DFT results

amorphous HfO2 surface bearing 6.7 OH groups per nm², reaction SiMe3(NHSiMe3) → SiMe3* + NHSiMe3* (with one of the surface's OH pulled off it and onto the Si, so that the unit has no bond to the surface; SiMe3(NHSiMe3) = hexamethyldisilazane), lateral cell area: 1.19 nm² | r2SCAN+rVV10 (remark: a product has no bond to the surface, and might desorb; one patch of a glass that a learned potential made) | d_Si-O (new bond, product state) 1.67 Å | d_N-Hf (new bond, product state) 2.08 Å